Ag2ZnSiO4 (space group I-4, tetragonal), antimony substituting for silicon, substituted fraction x = 1/4 / LDA / computed E_LUMO − E_HOMO: 0.000 eV
In4GaP5 (space group I-4m2), (100) surface, 6.1 Å film / r2SCAN+D3(BJ) / IP: 5.34 eV
zircon-type ScVO4 (space group I41/amd), Re substituting for V, 1 in 8 / r²SCAN (remark: doubtful: two programs disagree under PBEsol) / maximum site-projected spin moment: 0.830 Bohr magnetons
TlZnCl3 (space group C2/m), (001) surface, 9.7 Å film / HSE06 / conduction band minimum below the vacuum level: 2.54 eV
Mn2TiSe4 (space group P-1) / HSE06 / maximum site-projected spin moment: 4.421 Bohr magnetons
intermetallic TaRuNi4 (space group F-43m, cubic), neutral nickel-site vacancy, 24-site supercell, all Δμ = 0 relative to the elemental phases / GAM (remark: doubtful: it includes the strain energy of another functional's geometry) / defect formation energy: 2.25 eV
TiSi2NbC4 (space group P3m1, trigonal), neutral titanium-site vacancy, 32-site supercell, all Δμ = 0 relative to the elemental phases / SevenNet-0 (machine-learned potential) / defect formation energy: 7.00 eV
intermetallic Hf2Ir5Pt (space group Pbam, orthorhombic), neutral hydrogen interstitial defect, 32-site supercell, all Δμ = 0 relative to the elemental phases / HSE06 (remark: doubtful: it includes the strain energy of another functional's geometry) / defect formation energy: -0.04 eV
yttrium iron germanide (YFeGe) (space group I4/mmm, tetragonal), (100) face, 6.0 Å thick / PBEsol+DMFT / max. long-lived d moment (PM state): 1.270 Bohr magnetons / instantaneous d-shell moment (maximum over sites): 2.054 Bohr magnetons / mass enhancement factor: 2.279
rhombohedral SrUO4, sulfur substituting for oxygen (10-fold site), 6.25% S doping / M06-SX / computed maximum bandgap in the neighbourhood of the Fermi energy: 3.663 eV / computed E_LUMO − E_HOMO: 3.663 eV
zirconium nickel phosphide (ZrNi4P2) (space group P42/mnm, tetragonal), (001) face, 8.9 Å thick / vdW-DF3-opt2 / E_vac − EF: 4.74 eV
intermetallic Sc5CoGa4 (space group P4/mmm, tetragonal), (110) face, 6.8 Å thick / GGA-PBEsol (remark: doubtful) / net magnetization: 0.00 Bohr magnetons per atom
Y2Ir4Ge3Si (space group P-4m2, tetragonal), neutral yttrium-site vacancy, 40-atom supercell / LDA / density of states within about 0.4 eV of the Fermi energy: 0.510 states/eV per atom
intermetallic Co5Pd3 (space group P3m1, trigonal), (11-20) face, 6.5 Å thick / BEEF-vdW / net magnetization: 1.25 Bohr magnetons per atom
silver copper gallium sulfide (AgCu2GaS4) (space group Fmm2, orthorhombic) / GGA-PBEsol / density of states within about 0.4 eV of the Fermi energy: 0.585 states/eV per atom
BaSi4O9 (space group P-6c2, hexagonal), nickel substituting for silicon (6-fold site), substituted fraction x = 1/8 / PBE0 (remark: doubtful) / computed maximum bandgap in the neighbourhood of the Fermi energy: 3.895 eV